At the r2SCAN level, a Mg dopant on an In site complexed with a Be dopant on an In site in InP (indium monophosphide) (q = 0) shows a Bader charge of P (one atom 2.1 Å from the defect's centre) of -0.83 e, a Bader charge of P (mean over 4 atoms 3.1 Å from the defect's centre) of -1.10 e, a Bader charge of In (mean over 2 atoms 3.4 Å from the defect's centre) of 0.82 e, a Bader charge of P (one atom 3.7 Å from the defect's centre) of -0.80 e, a Bader charge of P (one atom 4.4 Å from the defect's centre) of -1.10 e and a Bader charge of In (mean over 2 atoms 5.3 Å from the defect's centre) of 0.82 e.